ScZr2NiIr2Al3 (space group Amm2, orthorhombic) / r2SCAN / quadrupole coupling size (Zr): 26.0 MHz / highest NQR line (Zr): 7.34 MHz / field gradient Vzz (Ni): 3.32 ×10²¹ V/m² / field gradient's asymmetry (Ni): 0.21 / quadrupole coupling size (Ni): 13.0 MHz / highest NQR line (Ni): 6.56 MHz
RbKAs2S4 (space group C2, monoclinic) / r²SCAN+rVV10 / quadrupole coupling size (K): 2.13 MHz / highest NQR line (K): 1.08 MHz
RbKPbS2 (space group C2/m) / r²SCAN+rVV10 / quadrupole coupling size (K): 1.80 MHz / highest NQR line (K): 0.908 MHz / field gradient Vzz (Pb): -30.7 ×10²¹ V/m² / field gradient's asymmetry (Pb): 0.17
Gd2HfS5 (space group Pnma) / r2SCAN / quadrupole coupling size (Hf): 939 MHz / highest NQR line (Hf): 191 MHz
Pd2Pt4Bi (space group C2/m) / r2SCAN / quadrupole coupling size (Bi): 203 MHz / highest NQR line (Bi): 33.1 MHz
ScZrAl (space group P4/nmm, tetragonal) / r2SCAN / quadrupole coupling size (Zr): 2.26 MHz / highest NQR line (Zr): 0.678 MHz / field gradient Vzz (Al): -2.15 ×10²¹ V/m² / field gradient's asymmetry (Al): 0.00 / quadrupole coupling size (Al): 7.60 MHz / highest NQR line (Al): 2.28 MHz
Ba2SbAt (space group R-3m) / r²SCAN+rVV10 / quadrupole coupling size (Sb): 59.7 MHz / highest NQR line (Sb): 17.9 MHz / field gradient Vzz (At): -6.67 ×10²¹ V/m² / field gradient's asymmetry (At): 0.00
CaNiPdO4 (space group Imma) / r²SCAN+U / quadrupole coupling size (Ni): 26.4 MHz / highest NQR line (Ni): 13.2 MHz
CuGa2Se3Br (space group Cm) / r²SCAN+rVV10 / quadrupole coupling size (Br): 260 MHz / highest NQR line (Br): 139 MHz
SrHf(AsO4)2 (space group C2/m) / r2SCAN / quadrupole coupling size (Hf): 1453 MHz / highest NQR line (Hf): 308 MHz / field gradient Vzz (As): -7.95 ×10²¹ V/m² / field gradient's asymmetry (As): 0.07 / quadrupole coupling size (As): 59.8 MHz / highest NQR line (As): 29.9 MHz
Mg8Ga2Al (space group Immm, orthorhombic) / r2SCAN / quadrupole coupling size (Al): 1.53 MHz / highest NQR line (Al): 0.418 MHz
Ta2Ni9Ga (space group P4/mmm, tetragonal) / r2SCAN / quadrupole coupling size (Ga): 0.712 MHz / highest NQR line (Ga): 0.356 MHz
HfZrZn3 (space group Cmcm, orthorhombic) / r2SCAN / quadrupole coupling size (Zr): 49.0 MHz / highest NQR line (Zr): 14.6 MHz
Ba4CuRe2O12 (space group C2/m, monoclinic) / r²SCAN+U / quadrupole coupling size (Re): 636 MHz / highest NQR line (Re): 188 MHz
C8H9BCuF6N4 (space group P4/nbm, tetragonal) / r²SCAN+rVV10 / quadrupole coupling size (N): 3.40 MHz / highest NQR line (N): 2.92 MHz
Sc2Pd6Ga (space group R-3m) / r2SCAN / quadrupole coupling size (Pd): 149 MHz / highest NQR line (Pd): 44.0 MHz / field gradient Vzz (Ga): -8.30 ×10²¹ V/m² / field gradient's asymmetry (Ga): 0.00 / quadrupole coupling size (Ga): 34.3 MHz / highest NQR line (Ga): 17.2 MHz